Calculated properties

hydroxylated α-cristobalite SiO₂(101) (single silanols, 4.9 OH/nm²), band of the O-H stretch of weakly hydrogen-bonded OH bonded to Hf and Si (one mode per cell) at the reacting site after the step Si-O-H* + HfCl4 → Si-O-HfCl3* + HCl (earlier: SiCl4 binds at O-H and loses Cl as HCl, then H2O replaces the grafted group's Cl with OH, releasing HCl (three times)), 1.6 nm² cell by rev-vdW-DF2 (remark: the product may have lower forms) → average length of the stretching bonds 0.986 Å